Simulation summary

bare rutile SnO2(110), Mo atom (in F5Mo; bonded to 5 F, and to O of the surface) of reacted MoF6 (split into F5Mo (on O and Sn) and F (on Sn)), coverage 0.78 per nm² | r2SCAN+rVV10 (remark: other products may be lower) | shortest Mo–F bond length 1.80 angstrom | distance from Mo to its farthest bonded F neighbor 2.05 angstrom | d(Mo–O_surf) 1.82 angstrom | Δz above the uppermost heavy atom of the adsorbate-free surface 1.7 angstrom